Simulation summary

amorphous In-Ga-Zn oxide (In:Ga:Zn = 1:3:2), O atom (bonded to 1 Ga and 2 Zn; to 1 In, 1 Ga and 1 Zn without the defect; 2.84 Å from the defect) at interstitial H (charge +1; as a hydroxyl; nearest metals Ga at 2.3 Å, Zn at 2.7 Å, In at 2.7 Å, Ga at 2.9 Å and In at 2.9 Å) by r2SCAN (remark: not checked against measurements; a learned potential made the glass; without the cell's charged background, about 0.2 eV higher per unit of positive charge; with the core hole its sign may differ) => O 1s binding energy shift without final-state effects, relative to the O average in the defect-free film 0.03 eV, O 1s binding energy shift in the initial-state approximation, relative to the same atom without the defect 0.16 eV